{"compound": "AlTa₆Si", "space_group": "Pm-3", "method": "GGA-PBEsol", "wavenumber of the lowest-lying optical phonon at the Brillouin zone centre (negative if imaginary) [cm^-1]": -48.86}
{"compound": "La₂PTe", "space_group": "R-3m", "system": "same cell size and shape as La₂AsTe", "method": "GGA-PBEsol", "wavenumber of the lowest-lying optical phonon at the Brillouin zone centre (negative if imaginary) [cm^-1]": 97.16, "phonon contribution to the basal-plane electrical resistivity at 300 K [μΩ·cm]": 26.15, "ρ_ph(300 K) along c [μΩ·cm]": 43.12, "λ_ep": 0.265, "average distance an electron travels between collisions at 300 K [nm]": 7.886}
{"compound": "SnCu₄Au", "space_group": "F-43m", "method": "HSEsol", "wavenumber of the lowest-lying optical phonon at the Brillouin zone centre (negative if imaginary) [cm^-1]": 54.35}
{"compound": "Cu₃SrBa₂O₆", "space_group": "C2/m", "system": "ε_biax = +1.6% in the (100) plane", "method": "r2SCAN meta-GGA", "wavenumber of the lowest-lying optical phonon at the Brillouin zone centre (negative if imaginary) [cm^-1]": 104.3}
{"compound": "L12 Pd₃Ti", "space_group": "Pm-3m", "method": "GGA-PBEsol", "wavenumber of the lowest-lying optical phonon at the Brillouin zone centre (negative if imaginary) [cm^-1]": 143.4}
{"compound": "Pt₃HfS₈", "space_group": "P-3m1", "system": "ε_biax = -1.5% in the (0001) plane", "method": "r²SCAN+D3(BJ)", "wavenumber of the lowest-lying optical phonon at the Brillouin zone centre (negative if imaginary) [cm^-1]": 20.95}
{"compound": "Cu₂CoLa", "space_group": "R3m", "method": "r2SCAN meta-GGA", "wavenumber of the lowest-lying optical phonon at the Brillouin zone centre (negative if imaginary) [cm^-1]": 61.61}
{"compound": "ZnBr2", "space_group": "P-3m1", "method": "rVV10", "wavenumber of the lowest-lying optical phonon at the Brillouin zone centre (negative if imaginary) [cm^-1]": 71.03}
{"compound": "In₂Mg₂S₂Se₃", "space_group": "P-3m1", "method": "PET-OMat-S+D3(BJ) (machine-learned potential)", "wavenumber of the lowest-lying optical phonon at the Brillouin zone centre (negative if imaginary) [cm^-1]": 23.80}
{"compound": "ordered ZnS₀.₂₅Se₀.₂₅Te₀.₅", "space_group": "P3m1", "method": "r2SCAN meta-GGA", "wavenumber of the lowest-lying optical phonon at the Brillouin zone centre (negative if imaginary) [cm^-1]": 36.91}
{"compound": "ordered Mo₀.₇₅W₀.₂₅O₃", "space_group": "P1", "method": "r2SCAN meta-GGA", "wavenumber of the lowest-lying optical phonon at the Brillouin zone centre (negative if imaginary) [cm^-1]": 67.55, "average high-frequency dielectric constant": 5.421, "isotropically averaged refractive index n(λ → ∞)": 2.328}
{"compound": "GaClBr2", "space_group": "P1", "method": "rVV10", "wavenumber of the lowest-lying optical phonon at the Brillouin zone centre (negative if imaginary) [cm^-1]": 62.96}